the gas-phase reaction MoOF4 + SiCl(OSiH3)3 → Mo(OSi(OSiH3)3)ClF4 (second reactant: a molecular model of a chloride; surface modeled: silica) was studied in ωB97X-D3(BJ), where its Hirshfeld charge of the molybdenum atom in the product equals 1.06 e and its Hirshfeld charge of the reaction-site Si atom in the product equals 0.63 e.

the reaction H2* → 2 H* on Si-terminated hexagonal MoSi2(10-11) was studied in r²SCAN+rVV10//rev-vdW-DF2 (remark: not checked against measurements), where its reaction energy for separately adsorbed reactants and products equals -1.06 eV.

Within scalar-relativistic MP2, an isolated pair of neutral Na and La atoms (lowest electronic state found, classical scattering by the repulsive part of the potential, by centre-of-mass energy) (remark: not checked against measurements; less sure, as one determinant describes the pair poorly) is found to have a transport cross section at 100 eV of 3.96 Å², a transport cross section at 300 eV of 2.22 Å², a transport cross section at 1000 eV of 1.12 Å² and a transport cross section at 3000 eV of 0.528 Å².

Within optB88-vdW on rev-vdW-DF2 geometries, an ordered monolayer of the carboxylic acid C11H5F17O2 (R-COOH → RCOO* + ½ H2, R = 1H,1H,2H,2H-perfluorodecyl) on bare (100) surface of TiN (2.8 molecules per nm², 1 per cell) (remark: not checked against measurements; noisy by about 0.05 eV) is found to have a WF of the uncoated surface of 3.20 eV.

a Pca2_1 Hf₀.₅Zr₀.₅O₂ (001) slab in vacuum (6 cation layers) (polar axis c, Hf and Zr in alternate planes, 1×2 cell, with 2 × (OH⁻ added on the positive face and H⁺ added on the negative face) per 53 Å² cell) was studied in PBEsol on r²SCAN+rVV10 geometries (remark: not checked against measurements; rough, as the bare film leaves this phase), where its ΔE per surface charge pair added by H₂O uptake, vs. the bare slab (negative if favorable) equals -1.418 eV.

the aqueous cleavage of the Si-O bond of SiF-O at a corner of the cage Si4O6, whose other corners bear H (a cluster model of SiO2) by acid hydrolysis with H3O⁺ (3 further explicit waters, etchant at 1 mol/L, a second alternative to the lowest path found, associative path) was studied in PBE0-D3(BJ)/SMD//B3LYP-D4 (remark: this method missed its lab check; probably too high, as the hydronium must stay beside the bond), where its Gibbs energy of activation at 25 °C taken as the largest increase from the reactants or any preceding minimum equals 65.4 kJ mol⁻¹.

Within transition-state theory on CCSD(T)//PBE0-D3(BJ), the gas-phase reaction ZrCl3(NiPr2) → ZrCl3(NHiPr) + propene (remark: not checked against measurements) is found to have a decadic logarithm of k∞ in s⁻¹ at a temperature of 200 °C of -16.8, a decadic logarithm of k∞ in s⁻¹ at a temperature of 300 °C of -11.4 and a decadic logarithm of k∞ in s⁻¹ at a temperature of 400 °C of -7.5.

Within HISS + transition-state theory with r²SCAN prefactors, an O vacancy in amorphous Ga-Zn oxide (Ga:Zn = 1:5) (150-atom sample no. 7) (remark: a learned potential made the glass; not checked against measurements; corrected for the glass's own relaxation) is found to have a common logarithm of the defect's diffusion coefficient in cm² s⁻¹, charge state +2, 100 °C of -24.4, a common logarithm of the defect's diffusion coefficient in cm² s⁻¹, charge state +2, 200 °C of -19.6, a common logarithm of the defect's diffusion coefficient in cm² s⁻¹, charge state +2, 300 °C of -16.4 and a common logarithm of the defect's diffusion coefficient in cm² s⁻¹, charge state +2, 400 °C of -14.2.

Within r²SCAN+rVV10, the reaction O-H* + Ru(tmm)(CO)3 → O-Ru(CO)3(tmm·H)* (Ru(tmm)(CO)3 = tricarbonyl(trimethylenemethane)ruthenium) at a full inhibitor layer of butylphosphonic acid (bound by BuPO3H2 + OH* → PC4H10O3* + H2O; 3.4 per nm²), less one molecule per cell, on a-SiO₂ (4.1 OH/nm²) (1.45 nm² cell) (remark: one patch of a glass that a learned potential made; the slab has a lower form) is found to have a QTAIM charge of the reacting O atom at the transition state of -1.52 e, a QTAIM charge of the reacting H atom at the transition state of 0.29 e, a QTAIM charge of the reacting Ru atom at the transition state of 0.97 e and a QTAIM charge of the reacting C atom at the transition state of -0.18 e.

one H atom captured in an O vacancy in a-InGaZnO_x (In:Ga:Zn = 10:1:1) was studied in HSE (remark: a learned potential made the glass; not checked against measurements; in r2SCAN it would probably ionise first at some sites), where its SD over sites of the lowest one-hop barrier from H on a metal to a hydroxyl, charge state +1 equals 0.30 eV and its standard deviation among sites of the lowest barrier to a single H jump between cations, q = +1 equals 0.48 eV.

Within HSE, t-ZrO₂:Be (P42/nmc) with 6.25% Be on the cation sublattice and 3.12% charge-compensating V_O on the O sublattice (stress-free, one quasi-random Zr30Be2O62 cell) (remark: not checked against measurements; the tetragonal cell is distorted, and is tetragonal only on average) is found to have a shortest edge length of the pseudo-cubic unit cell of 5.068 Å, a b_pc (a_pc ≤ b_pc ≤ c_pc) of 5.095 Å and a maximum pseudocubic lattice parameter of 5.186 Å.

An O atom (in HMgO; bonded to H and Mg, and to Zn of the surface) of the adsorbed product of the step O-Mg(C5H5)* + H2O → O-Mg(OH)* + CpH (earlier: MgCp2 binds at O-H and loses Cp as CpH) on a-InGaZnO₄ (6.9 OH/nm²) (coverage 0.86 per nm²) was studied in r²SCAN+rVV10 (remark: one small patch, and a learned potential made the glass; the surface is metastable, as it has a lower form; the product may have lower forms), where its O–H bond length equals 0.97 Å, its O–Mg bond length equals 1.99 Å, its r(O_ads–Zn_surf) equals 2.02 Å and its z coordinate relative to the highest non-hydrogen atom of the slab without adsorbate equals 0.0 Å.

Within rev-vdW-DF2, gaseous GaC2H8N in the saturated vapor over solid Ga3(NMe2)3H6 (molecular crystal, space group P21/c, 4 formula units per primitive cell) (remark: this method missed its lab check on differences between like compounds; melting and decomposition are ignored; this method overstates metal-organics' vapor pressures, on average over tenfold; this functional's sublimation energies depend on the pseudopotentials) is found to have a mole fraction in the saturated vapor at a total pressure of 1 Torr of 8.5e-05.

Within CCSD(T)//PBE0-D3(BJ), the gas-phase reaction BCl2(NEt2) → BHCl2 + EtN=CHMe (remark: not checked against measurements) is found to have a one-step activation enthalpy at 298 K of 250.3 kJ mol⁻¹.

Within ωB97M-V//r²SCAN+rVV10, the reaction Ru(EtCp)2 → Ru(EtCp)* + EtCp* (Ru(EtCp)2 = bis(ethylcyclopentadienyl)ruthenium) on amorphous Ta2O5 with 4.7 OH per nm² (1.27 nm² cell) (remark: r2SCAN+rVV10 missed its lab check on barriers; a lower path may exist; one patch of a glass that a learned potential made; the slab has a lower form) is found to have an activation energy from the adsorbed state of 3.09 eV and an E_TS relative to the separated reactants of 1.61 eV.

the aqueous cleavage of the Si-O bond of Si(C2H5)(OH)2-OSiH3 (a cluster model of a low-k film or a silane's monolayer) by HF2⁻ (3 further explicit waters, etchant at 1 mol/L, associative path) was studied in PBE0-D3(BJ)/SMD//B3LYP-D4 (remark: this method missed its lab check), where its ΔG_RC relative to isolated reactants (T = 25 °C) equals 10.5 kJ mol⁻¹, its Gibbs energy of activation Δ‡G for TS1 measured from the isolated reactants (formation of the Si-F bond, 25 °C) equals 66.1 kJ mol⁻¹, its G_rel of the intermediate (adduct, 25 °C, separated reactants as reference) equals 54.3 kJ mol⁻¹, its Gibbs free energy ΔG at 25 °C of the second transition state, in which the Si–O bond breaks and H is transferred, referenced to infinitely separated reactants equals 68.2 kJ mol⁻¹ and its Gibbs free energy change from the separated reactants to the product complex at 25 °C equals 15.8 kJ mol⁻¹.

Within r²SCAN + harmonic transition-state theory, a Si dangling bond (backed by one Ge, one O and one Si) near the interface of HfO₂/SiO₂ on Si₀.₇₅Ge₀.₂₅(001) strained to Si (0.6 Å into the Si0.75Ge0.25 from interface 1, the upper (001) face of Si0.75Ge0.25 against SiO2, total charge 0, reaction: Si-F + H2O → Si-OH + HF) (remark: one path at one site in one model; more than one step, with one saddle converged; only H's modes are counted, with one too many at the saddle; no tunnelling; not checked against measurements) is found to have a H/D KIE for the forward step at 125 °C of 0.9, a H/D KIE for the forward step at 400 °C of 0.9, a H/D KIE for the reverse step at 125 °C of 0.8 and a H/D KIE for the reverse step at 400 °C of 0.9.

A nitrogen interstitial in cubic AlP was studied in DD-RSH-CAM (remark: a lower state may be missing; a charge may not be stable; this method missed its lab check), where its E(2+/+) - E_VBM equals 0.39 eV, its E_CBM - E(2+/+) equals 2.10 eV, its E(+/0) - E_VBM equals 0.59 eV and its E_CBM - E(+/0) equals 1.90 eV.

An N atom (bonded to 2 H, and to 2 Ta of the surface) of intact adsorbed NH2 on bare cubic TaN(100), distorted (coverage 0.65 per nm²) was studied in RPBE ΔSCF on r²SCAN+rVV10 geometries (remark: not checked against measurements; the thin slab distorts; the surface is metastable, as it has a lower form; the slab is probably too thin, so it may be 0.4 eV off), where its work-function-corrected N 1s binding energy shift vs. N with 3 bonded H neighbours in NH₃ vapour (Φ of the adsorbate-free surface added) equals -3.75 eV.

The band of the O-H stretch of OH bonded to three In (3 modes per cell) on In₂O₃(111) (bixbyite, hydroxylated, 3.4 bridging OH/nm²) (1.8 nm² cell) was studied in r²SCAN+rVV10 (remark: not checked against measurements), where its surface-normal component of the infrared intensity per cell equals 47 km/mol.

Within r²SCAN ΔSCF on r²SCAN+rVV10 geometries, a C atom (bonded to 2 O, and to 2 W of the surface) of intact adsorbed CO2 on clean (110) surface of tungsten (coverage 0.88 per nm²) (remark: its lab check passed, but had no case like this; at best metastable, as a reacted form is lower) is found to have a C 1s core-electron binding energy (CEBE) from E_F on a scale anchored to one measured line of 285.77 eV.

aqueous V-O scission with HF₂⁻ as the etching species (VO(OH)₂-OVO(OH)₂ cluster for V₂O₅) (3 further explicit waters, etchant at 1 mol/L, a path on which the metal first binds the new group) was studied in LC-ωPBE-D3(BJ)/SMD//B3LYP-D4 (remark: this method missed its lab check; includes the metal's uptake of water; the metal may hold too few waters; forms with a further bridge, which can be much lower, were left out), where its Gibbs free energy change from the separated reactants to the product complex at 25 °C equals 1.5 kJ mol⁻¹.

Within transition-state theory on r²SCAN+rVV10, the reaction BH* → B* + H* (decomposition of an adsorbed fragment; the group's H moves to a surface Ge atom that is two bonds from its site) bridging the two atoms of one dimer (Ge and Ge) on otherwise clean silicon (001)-(2×1) surface whose top atomic layer is germanium (2.36 nm² cell) (remark: this method missed its lab check on barriers) is found to have a log10 of k in 1/s for the activated step at a temperature of 400 °C of 1.0, a log10 of k in 1/s for the activated step at a temperature of 600 °C of 3.8, a log10 of k in 1/s for the activated step at a temperature of 800 °C of 5.6 and a log10 of k in 1/s for the activated step at a temperature of 1000 °C of 6.9.

strontium- and hafnium-codoped wurtzite GaN, with 12.5% and 12.5% of cation sites occupied, respectively (stress-free, one quasi-random Ga36Sr6Hf6N48 cell) was studied in HSE (remark: not checked against measurements), where its piezoelectrically stiffened longitudinal sound velocity along the c axis equals 6.40 km/s.

Within r²SCAN ΔSCF on r²SCAN+rVV10 geometries, a surface Co atom (bonded to 7 Si, and to Si of the adsorbate; 0.4 Å below the adsorbate-free surface's top heavy atom) beside reacted SiCl4 (split into Cl2Si (on Co) and 2 × Cl (on Co and Si)) on adsorbate-free CoSi₂(111) cut to expose an intact Si-Co-Si sandwich layer (coverage 0.91 per nm²) (remark: its lab check passed, but had no case like this; other products may be lower) is found to have a Co 2p3/2 BE shift from the substrate signal of 0.44 eV, an initial-state term of ΔE_B(Co 2p3/2) relative to the substrate line of 0.53 eV and a final-state component of the Co 2p3/2 CLS (referenced to the substrate line) of -0.09 eV.

the gas-phase reaction Pb(NEtMe)4 → Pb(NHMe)(NEtMe)3 + C2H4 was studied in ωB97M-V//PBE0-D3(BJ) (remark: not checked against measurements), where its one-step activation enthalpy at 298 K equals 256.2 kJ mol⁻¹, its ΔG‡ (298 K, 1 bar), one step equals 256 kJ mol⁻¹, its ΔG‡ (500 K, 1 bar), one step equals 256 kJ mol⁻¹ and its ΔG‡ (700 K, 1 bar), one step equals 256 kJ mol⁻¹.

the reaction CH* → C* + H* on Si-terminated MnP-type RhSi(011) (axes b < a < c) was studied in optB88-vdW//rev-vdW-DF2 (remark: the same calculation in rev-vdW-DF2 missed its lab check), where its activation energy from the adsorbed reactant equals 1.43 eV.

the fragmentation of gaseous Sn(SH)₄ into Sn(SH)₃ and SH⁻ upon electron capture was studied in ωB97M-V//ωB97X-D3(BJ) (remark: not checked against measurements), where its E_th (thermochemical, 0 K) equals 0.62 eV.

Within r²SCAN+rVV10, the reaction GaH(g) + NH2* → NH(GaH2)* (insertion in a surface bond) at a surface Ga atom on H-terminated GaN(0001) apart from the reaction site (H on three top atoms in four, a neighbouring Ga bears H, 1.05 nm² cell) (remark: the surface rearranged as it relaxed) is found to have a R(Ga-N) in the transition-state geometry, new bond of 1.93 Å, a R(Ga-H) in the transition-state geometry, new bond of 1.71 Å, a d(N–H) at the TS (bond cleaved) of 1.55 Å and a lower bound on the TS imaginary frequency of 1345 cm⁻¹.

Within optB88-vdW//rev-vdW-DF2, an adlayer of atomic Si on Si/Ti-terminated C54-TiSi2(131) (axes a < b < c) (1.11 nm² cell) (remark: not checked against measurements; lies above a mixture of thinner and denser layers in rev-vdW-DF2) is found to have an E_f per adsorbate at 3.6 nm⁻² (average, referenced to SiH₄(g) and H₂(g)) of -0.46 eV and an E_f per adsorbate at 5.4 nm⁻² (average, referenced to SiH₄(g) and H₂(g)) of -0.34 eV.

Within r²SCAN+rVV10, SiMe2Cl2 adsorbed on Ir(111), with a quarter layer of O in fcc hollows (2×2) (coverage 0.98 per nm², reacted: split into SiC2H6Cl (on Ir and O) and Cl (on Ir), 1 Si-Cl bond opened) (remark: not checked against measurements; other products may be lower) is found to have a reaction energy for chemisorption from the gas, with reaction at the surface (negative = exothermic) of -2.04 eV.

Within rev-vdW-DF2, solid Rh(C15H27Si)(C6H10) (C15H27Si has SMILES Cc1c(C)c([Si](C)(C)C(C)(C)C)[c-](C)c1C, C6H10 has SMILES C=C(C)C(=C)C) (molecular crystal, space group P-1, 2 formula units per primitive cell) is found to have a mean Rh-C bond length of 2.180 Å, a shortest C···H contact between neighbouring molecules of 2.64 Å, a smallest intermolecular H–H separation of 2.17 Å and a smallest intermolecular C–C separation of 3.63 Å.